At the vdW-DF-cx level, rhombohedral V₂AlC [R3m] (remark: doubtful: it includes the strain energy of another functional's geometry) shows an energy difference ΔE with respect to the P63/mmc phase of 12.76 meV/atom. At the TPSS level, Sc3Ga [I4/mmm] (remark: doubtful: it includes the strain energy of another functional's geometry) shows an energy difference ΔE with respect to the P63/mmc phase of 52.85 meV/atom. At the DFT-LDA level, L12 TiNi₃ (remark: doubtful: it includes the strain energy of another functional's geometry) shows an energy difference ΔE with respect to the P63/mmc phase of 18.37 meV/atom. According to r²SCAN+SOC, hexagonal InSe [P6₃/mmc] (input structure: wurtzite (B4)) (remark: doubtful: it includes the strain energy of another functional's geometry) has an energy difference ΔE with respect to the P63/mmc phase of 232.9 meV/atom. According to r2SCAN meta-GGA, 1T-NbS₂ [P3̄m1] (remark: doubtful: it includes the strain energy of another functional's geometry) has an energy difference ΔE with respect to the P63/mmc phase of 19.28 meV/atom. According to DFT-LDA, BaSn [Cmcm] (remark: doubtful: it includes the strain energy of another functional's geometry) has an energy difference ΔE with respect to the P63/mmc phase of -237.4 meV/atom. According to HSEsol, IrSn [R-3m] (remark: doubtful: it includes the strain energy of another functional's geometry) has an energy difference ΔE with respect to the P63/mmc phase of 316.5 meV/atom.